transition-state theory on HSE06-D3(BJ)//r2SCAN+rVV10 predicts that tetrakis(ethylmethylamido)hafnium adsorbed on Cl-terminated monoclinic HfO2(-111) (2.3 terminal and 6.9 bridging Cl nm⁻²) (surface cell area 1.31 nm²) (remark: not checked against measurements; includes the strain of a crowded layer) has an Arrhenius activation energy of molecular desorption at 250 °C of 0.90 eV, a log10 of the rate constant for non-dissociative desorption in s⁻¹ at 150 °C of 8.4, a log10 of the rate constant for non-dissociative desorption in s⁻¹ at 250 °C of 10.5, a log10 of the rate constant for non-dissociative desorption in s⁻¹ at 350 °C of 11.9 and a log10 of the rate constant for non-dissociative desorption in s⁻¹ at 450 °C of 12.9.